Computed values

Calculations on the reaction TaCl5 → TaCl4* + Cl* on bare Ru(0001) slab (A = 1.01 nm² per cell) with RPBE//r²SCAN+rVV10 (remark: not checked against measurements) yield a ΔE_rxn (separated reactants → adsorbed products, surface annealed) of -1.91 eV.
With r²SCAN+rVV10//rev-vdW-DF2, we obtain for the loss of one H atom from adsorbed NH3 to the Rh(111) surface, leaving NH2* and H*, at a CH2CHCH2 precoverage of 3.0 per nm² (in-plane cell area 1.01 nm²) (remark: not checked against measurements; the slab's lower magnetic state isn't used) a surface reaction energy ΔE, each adsorbate in its own cell of -0.06 eV.
With rev-vdW-DF2, we obtain for CHCHCCH* dissociation into C2H2* and CHC* on Mo(110) (remark: not checked against measurements) a surface reaction energy ΔE, each adsorbate in its own cell of -0.95 eV.
Calculations on the reaction aniline → NHPh* + H* (by N-H scission, opening one of the surface's Si-O bonds) on α-cristobalite SiO2(101) surface with 4.9 NH2 groups per nm² (A = 1.63 nm² per cell) with HSE06-D3(BJ)//r²SCAN+rVV10 (remark: not checked against measurements; the slab has a lower form; the surface is metastable, as it has a lower form) yield an E(adsorbed products) − E(separated reactants) of 0.73 eV.
With HSE06-D3(BJ)//r²SCAN+rVV10, we obtain for the reaction NH2* + butanal → N=C4H8* + H2O on amorphous Si3N4 with surface densities of 4.3 NH2 and 4.3 NH per nm² (A = 1.16 nm² per cell) (remark: not checked against measurements; its edge-sharing tetrahedra may be unusually reactive; one patch of a glass that a learned potential made; the slab has a lower form) an E(adsorbed products) − E(separated reactants) of -0.55 eV, a reaction energy from the separated reactants to the separated products of 0.04 eV and a desorption energy of the gaseous by-product of 0.59 eV.